Calculated properties

Crystal  Symmetry  Theory  net magnetic moment μ [Bohr magnetons per atom]
In3SnTe3I2  P3m1  r2SCAN+rVV10  0.00
AlPt$_{3}$GeSi  P2$_{1}$/c  DFT (r2SCAN)  0.00